Simulation summary

MnFeCo2Ni4 (P4/mmm), Ru substituting for Co (next to 4 Mn and 8 Ni), 1 in 8 by PBEsol -> substitution energy 0.3 eV
alpha-Si3N4, point defect Pd(Si) (site 1 of 2), 1 of 12 replaced by PET-OMat-S (machine-learned potential) -> substitution energy 7.8 eV